First-principles data

Q: What does DFT (PBEsol) give for MgCdGe2P3As [P1]?
A: The frequency of the lowest Γ-point optical mode (negative values denote imaginary frequencies) is 65.55 cm⁻¹.

Task: estimate the MACE-MPA-0 (machine-learned potential) result for Cu4LaPd [Cmmm, no. 65].
Answer: frequency of the lowest Γ-point optical mode (negative values denote imaginary frequencies) 45.35 cm⁻¹

Task: estimate the r2SCAN meta-GGA result for CrB-type YSi [Cmcm] (+3% biaxial strain in the (100) plane).
Answer: frequency of the lowest Γ-point optical mode (negative values denote imaginary frequencies) 144.7 cm⁻¹

Q: What does PET-MAD-S 1.6+D3(BJ) (machine-learned potential) give for BiSAt [P21/m] (+3% uniaxial strain along [100])?
A: The frequency of the lowest Γ-point optical mode (negative values denote imaginary frequencies) is 35.00 cm⁻¹.

Task: estimate the HSE06 hybrid DFT result for Ni5Pt [P-6m2, no. 187] (+1.5% biaxial strain in the (0001) plane) (remark: doubtful).
Answer: frequency of the lowest Γ-point optical mode (negative values denote imaginary frequencies) 63.54 cm⁻¹

Task: estimate the PET-OMat-S (machine-learned potential) result for MgO [P63mc].
Answer: frequency of the lowest Γ-point optical mode (negative values denote imaginary frequencies) 50.54 cm⁻¹

Q: What does DFT (PBEsol) give for Sr3CuAg2As3 [R32] (-2% biaxial strain in the (10-10) plane)?
A: The frequency of the lowest Γ-point optical mode (negative values denote imaginary frequencies) is 69.35 cm⁻¹.

Task: estimate the PET-OMat-S (machine-learned potential) result for Al2C2TaTi3 [P3m1, no. 156].
Answer: frequency of the lowest Γ-point optical mode (negative values denote imaginary frequencies) 80.49 cm⁻¹

Q: What does AM05 give for Al2MoPt3 [P4/mmm, no. 123]?
A: The frequency of the lowest Γ-point optical mode (negative values denote imaginary frequencies) is 55.83 cm⁻¹.

Task: estimate the r2SCAN meta-GGA result for Lu2RuNi3 [R-3m].
Answer: frequency of the lowest Γ-point optical mode (negative values denote imaginary frequencies) 97.57 cm⁻¹

Task: estimate the BEEF-vdW result for HfNi2P2 [I4/mmm, no. 139].
Answer: frequency of the lowest Γ-point optical mode (negative values denote imaginary frequencies) 119.2 cm⁻¹

Q: What does HSE06 hybrid DFT give for LuTaSe4 [P2/c]?
A: The frequency of the lowest Γ-point optical mode (negative values denote imaginary frequencies) is 50.03 cm⁻¹.